First-principles data

- alpha-quartz germanium oxide [No. 152], Y substitutional on Ge paired with a Si substitutional on Ge, charge -1, C1 symmetry, local vibrational mode: the 3rd highest of 7, in a phonon gap: r2SCAN meta-GGA (remark: the structure may be metastable in r2SCAN) fraction of the mode's kinetic energy on one O atom 1.65 Å from the defect Si atom 0.30, mode kinetic energy fraction on the defect Si 0.17, kinetic energy distribution (KED) fraction for the more strongly contributing of 2 O atoms located 1.64 Å from the defect Si 0.14, fraction of the mode's kinetic energy on one O atom 1.58 Å from the defect Si atom 0.13, proportion of the vibrational mode's kinetic energy carried by an O neighbour 1.64 Å away from the Si of the defect (lesser share of 2 such neighbours) 0.04, kinetic energy fraction of the mode localized on a Ge atom near the defect 0.04
- diamond(100)-(2×1) with each dimer atom capped by one H, plus 1.0 nm⁻² adsorbed HF, surface unit cell of 1.01 nm²: rev-vdW-DF2//r²SCAN+rVV10 (remark: a rebuilt layer, which a real surface needn't reach; r2SCAN+rVV10 missed its lab check on level shifts) modification-induced vacuum level shift, measured against the potential deep inside the slab 0.24 eV
- a-Hf$_2$Si$_2$O$_5$N$_2$, reaction Hf-O + H2 → Hf-H + H-O of one molecule with one Hf-O bond, at one 2.33 Å bond picked as typical, with the attacked Hf bonded to 5 O and 2 N, and the leaving O to 1 Si and 2 Hf at angles of 87° and 108° to the bond, at the transition state: r²SCAN+rVV10 (remark: a learned potential made the glass; the attacked bond doesn't fully break) imaginary frequency (rest of the glass fixed) 581 cm^-1, distance between the attacked Hf and the leaving O 2.65 angstrom, distance between the attacked Hf and the attacking H of the molecule 2.00 angstrom, interatomic distance between the reacting molecule's attacking H and the migrating H 1.26 angstrom, interatomic distance between the departing O and the migrating H 1.08 angstrom
- fcc Al Σ3(112)[1-10] symmetric tilt GB with H solute, solute in interstitial positions, 5.12 per nm² of boundary area: r2SCAN meta-GGA (remark: the solute changed the boundary's structure) min. H-Al interatomic distance, d$_{min}$ 1.77 angstrom, expansion normal to the boundary relative to the clean boundary 0.01 angstrom
- monoclinic HfO2 [P21/c], Sc on Hf's site next to Sn on Hf's site, charge 0, spin 1/2, about C1 symmetry, nucleus: O with 2 Hf at 2.14 to 2.23 Å and 1 Sc at 2.19 Å, with the most spin: HSE06 hybrid DFT principal component of A(¹⁷O) with the smallest absolute value 77.2 MHz, principal component of A(¹⁷O) with the second-largest magnitude 77.8 MHz, principal component of A(¹⁷O) with the largest absolute value -289 MHz, core correction A$_{1c}$ to the ¹⁷O Fermi-contact hyperfine coupling 104 MHz
- Cl-covered Si$_{0.5}$Ge$_{0.5}$(100) surface (2×1, 1 Cl on each dimer atom), etch step (*Ge)(*Si)SiCl2 + HCl(g) → (*Ge)SiCl3 + *SiH (HCl breaking the Si-Si back bond; once the site has reacted with 1 HCl), 1.22 nm² supercell: r²SCAN+rVV10 (remark: this method missed its lab check on barriers; includes the strain of a crowded layer; one random arrangement of the alloy; other bonds change too) E$_{act}$ (adsorbed reactants → TS) 1.67 eV, barrier height relative to the separated reactants 1.49 eV, activation energy of the reverse reaction 2.28 eV, effective barrier (largest energy rise from an earlier to a later state along the pathway) 1.67 eV
- amorphous indium gallium zinc oxide with an atomic ratio of In:Ga:Zn = 3:2:1, O atom (bonded to 2 Ga and 1 Zn; 3.59 Å from the defect) at interstitial H (charge -1; as a hydroxyl; nearest metals In at 2.5 Å, In at 2.6 Å, Ga at 2.6 Å, In at 2.6 Å and In at 2.8 Å): LAK on r²SCAN geometries (remark: such values missed their lab check; a learned potential made the glass; it may ionize in a larger cell; metals trap two of the electrons, and in HSE06 such forms are almost never as stable as charge +1) ¹⁷O quadrupole coupling C_Q (eQV_zz/h) 5.04 MHz
- an O vacancy near the interface of ZrO2/SiO2 on Si(001), 2.3 Å into the amorphous SiO2 from interface 3, the second interface of SiO2 with ZrO2, at a site bonded to 2 Si, Fermi level at the VBM of Si, against O2 molecules: HSE06 hybrid DFT (remark: one site in one model; not checked against measurements) E$_{form}$(q = 0) 5.64 eV